Task: estimate the rev-vdW-DF2 result for PSN (Pb2ScNbO6) [Pmm2].
Answer: cell volume per atom 13.9 Å³/atom

Task: estimate the PBEsol result for stannite copper zinc tin sulphide (+2.25% shear strain between [110] and [001]).
Answer: mean nearest-neighbour distance 2.303 angstrom, shortest Sn–neighbor distance in the first coordination shell 2.438 angstrom and largest Sn–ligand distance in the first coordination shell 2.449 angstrom